Crystal	Symmetry	System	Method	Density of states within about 0.2 eV of the Fermi level [states/eV per atom]
rock-salt TiN	Fm-3m	(001) surface, 10.6 Å film	DFT-PBE	0.436